DFT results

Calculations on a Zn atom (bonded to 4 O at 1.94 to 2.08 Å) in non-crystalline Ga-Zn oxide of metal composition Ga:Zn = 1:5 (quenched structure 3, no defects) with r2SCAN with semicore states (remark: such values missed their lab check; a learned potential made the glass) yield a ⁶⁷Zn NMR quadrupolar coupling parameter C_Q of -20.7 MHz.
With r2SCAN, we obtain for a Zn atom (bonded to 4 O; 2.24 Å from the defect) at interstitial H (charge -1; as a hydroxyl; nearest metals Zn at 2.2 Å, Zn at 2.2 Å, Zn at 2.6 Å, In at 2.7 Å and In at 2.9 Å) in amorphous In-Zn oxide (In:Zn = 1:2) (remark: such values missed their lab check; a learned potential made the glass; it may ionize in a larger cell; metals trap two of the electrons, and in HSE06 such forms are almost never as stable as charge +1) a ⁶⁷Zn NMR quadrupolar coupling parameter C_Q of 21.8 MHz and an asymmetry parameter η of the electric field gradient tensor of 0.22.